HSE06 predicts that neutral antisite Al on the In sublattice (Al_In) in AlIn₂La₆ (space group No. 157) (27-atom host supercell) has a DOS within ~0.4 eV of EF of 0.950 states/eV per atom.

N12 gives a (110)-oriented Al₄IrNi₂Rh surface (space group No. 123) (6.2 Å thick layer) (remark: doubtful) a DOS within ~0.2 eV of EF of 0.496 states/eV per atom.

LAK gives neutral antisite Ga on the Si sublattice (Ga_Si) (site 2 of 2) in CuGaO₆Si₂ (space group No. 146) (40-atom host supercell) a calculated maximum bandgap in the neighbourhood of the Fermi energy of 1.561 eV and a calculated E_LUMO − E_HOMO of 0.000 eV.

PET-OMat-S (machine-learned potential) predicts that the (010) surface of Pd2Au3Sn2 (space group C2/m) (8.7 Å film) has a specific surface energy of 0.87 J/m².